Simulation summary

Sb2SeTe2 (space group R3m, No. 160), freestanding sheet, 2-layer-thick film by PBE+D3(BJ) → cleavage energy Ecl 0.50 J/m^2